Simulation summary

NaRa4Sb3O12 (Im-3m) / r2SCAN meta-GGA / Na-site V_zz 0.00 ×10²¹ V/m² / Ra-site V_zz 2.50 ×10²¹ V/m² / η of the EFG at Ra 0.00 / Sb-site V_zz -33.3 ×10²¹ V/m² / η of the EFG at Sb 0.00 / Sb quadrupolar coupling constant C_Q (absolute value) 437 MHz
LiBiMgF6 (P-31c) / r2SCAN meta-GGA / F-site V_zz 5.59 ×10²¹ V/m² / η of the EFG at F 0.52
Mg9AgIn2 (P4/mmm) / r2SCAN meta-GGA / Ag-site V_zz 0.27 ×10²¹ V/m² / η of the EFG at Ag 0.00 / In-site V_zz 1.29 ×10²¹ V/m² / η of the EFG at In 0.00 / In quadrupolar coupling constant C_Q (absolute value) 24.0 MHz / highest-frequency In NQR line 4.00 MHz
BaMg2Sn2 (I4/mmm) / r2SCAN meta-GGA / Ba-site V_zz 4.60 ×10²¹ V/m² / η of the EFG at Ba 0.00 / Ba quadrupolar coupling constant C_Q (absolute value) 26.2 MHz / highest-frequency Ba NQR line 13.1 MHz / Mg-site V_zz -0.30 ×10²¹ V/m² / η of the EFG at Mg 0.00
Sr2Au2Zn (C2/m) / r2SCAN meta-GGA / Zn-site V_zz 2.79 ×10²¹ V/m² / η of the EFG at Zn 0.65 / Zn quadrupolar coupling constant C_Q (absolute value) 8.23 MHz / highest-frequency Zn NQR line 2.31 MHz
ZnBe2Cl6 (C2/c) / r2SCAN meta-GGA / Zn-site V_zz -1.13 ×10²¹ V/m² / η of the EFG at Zn 0.25 / Zn quadrupolar coupling constant C_Q (absolute value) 3.34 MHz / highest-frequency Zn NQR line 0.991 MHz / Be-site V_zz 0.069 ×10²¹ V/m² / η of the EFG at Be 0.97
CaMg5Sn2 (Immm) / r2SCAN meta-GGA / Ca-site V_zz 2.14 ×10²¹ V/m² / η of the EFG at Ca 0.01 / Ca quadrupolar coupling constant C_Q (absolute value) 2.11 MHz / highest-frequency Ca NQR line 0.453 MHz / Sn-site V_zz -4.75 ×10²¹ V/m² / η of the EFG at Sn 0.69
Ag2GeTe4 (I-42m) / r2SCAN+rVV10 / Te-site V_zz 34.9 ×10²¹ V/m² / η of the EFG at Te 0.49